Within r2SCAN+U, triclinic VMnBiO₅ [P1̄, No. 2] is found to have an elastic tensor component C44 of 30.6 GPa, an elastic tensor component C55 of 38.0 GPa, an elastic tensor component C66 of 41.8 GPa, an elastic tensor component C14 of -7.6 GPa, an elastic tensor component C15 of 22.2 GPa and an elastic tensor component C16 of 0.1 GPa. triclinic C₁₇H₁₇FO₂ [P1̄, No. 2] was studied in r2SCAN+rVV10, where its elastic tensor component C44 equals 7.0 GPa, its elastic tensor component C55 equals 6.4 GPa, its elastic tensor component C66 equals 6.3 GPa, its elastic tensor component C14 equals 1.5 GPa, its elastic tensor component C15 equals 3.6 GPa and its elastic tensor component C16 equals 0.1 GPa. BaRuPF [P4/nmm] was studied in r2SCAN, where its elastic tensor component C11 equals 164 GPa, its elastic tensor component C12 equals 72.8 GPa, its elastic tensor component C13 equals 56.7 GPa, its elastic tensor component C33 equals 116 GPa, its elastic tensor component C44 equals 37.3 GPa and its elastic tensor component C66 equals 74.8 GPa. Within r2SCAN, tetragonal ZnRh₂Y [P4/mmm, No. 123] is found to have an elastic tensor component C11 of 193 GPa, an elastic tensor component C12 of 109 GPa, an elastic tensor component C13 of 121 GPa, an elastic tensor component C33 of 191 GPa, an elastic tensor component C44 of 65.2 GPa and an elastic tensor component C66 of 88.8 GPa.